Calculated properties

Calculations on Ca3Ag3As2P (P-62m) with MS2 (remark: doubtful: it includes the strain energy of another functional's geometry) yield a ΔE_mix vs. P-62m CaAgAs and P-62m CaAgP of 10.04 meV atom⁻¹.